Computed values

formula & symmetry & case & method & net spin magnetization integrated over the cell [Bohr magnetons] & maximum atom-resolved spin moment [Bohr magnetons] \\
\hline
Cu3Ni5 & I4/mmm, tetragonal & manganese-for-copper substitution (next to 4 Cu and 8 Ni), 16.7% Mn doping & r2SCAN meta-GGA & 9.38 & 3.719 \\
Mg2GeO4 (magnesium orthogermanate) & P-3m1, trigonal & neutral vacant magnesium site (site 2 of 2), supercell of 28 atoms & DFT (PBEsol) & 2 & 0.199 \\